DFT results

[DFT (r2SCAN)] Mn5B2P [No. 140]: B–B nearest-neighbor distance = 1.85 Å, d_NN(Mn–B) = 2.17 Å, d_NN(Mn–P) = 2.36 Å
[DFT (r2SCAN)] PrMgSn [Pnma]: d_NN(Mg–Sn) = 2.90 Å, d_NN(Pr–Sn) = 3.31 Å
[DFT (r2SCAN)] Al4Rh [No. 15]: d_NN(Rh–Al) = 2.41 Å, Al–Al nearest-neighbor distance = 2.59 Å
[DFT (r2SCAN)] ScMgAu2 [P4/mmm]: d_NN(Sc–Au) = 2.88 Å, d_NN(Mg–Au) = 2.89 Å
[DFT (r2SCAN)] Rb2PbO3 [Pnma]: d_NN(Pb–O) = 2.03 Å, d_NN(Rb–O) = 2.80 Å
[DFT (r2SCAN)] Ga2Sc5As [No. 38]: d_NN(Sc–As) = 2.73 Å, d_NN(Sc–Ga) = 2.74 Å
[DFT (r2SCAN)] In3Pd4Sr2Ge [No. 115]: d_NN(Pd–Ge) = 2.63 Å, d_NN(Pd–In) = 2.63 Å, d_NN(Sr–Pd) = 3.45 Å
[DFT (r2SCAN)] CaCd3O4 [Cmmm]: d_NN(Cd–O) = 2.35 Å, d_NN(Ca–O) = 2.36 Å